[r²SCAN+U] Mn1 O12 Sb4 (space group P1, triclinic): mean atomic volume = 11.8 Å³ per atom
[r²SCAN+rVV10] Mo1 Ta2 Ti1 (space group Immm, orthorhombic): mean atomic volume = 17.0 Å³ per atom